{"compound": "bare a-InGaZnO4", "system": "surface Ga atom (bonded to 3 O; 2.5 Å below the adsorbate-free surface's top heavy atom) beside reacted Si2H6 (split into H3OSi (with O from the slab, with no bond to the surface) and SiH3 (on O)), at a coverage of 0.86/nm²", "method": "PBEsol ΔSCF on r2SCAN+rVV10 geometries", "remark": "its lab check passed, but had no case like this; one small patch, and a learned potential made the glass; other products may be lower", "Ga 2p3/2 binding energy shift relative to the substrate peak [eV]": -0.03}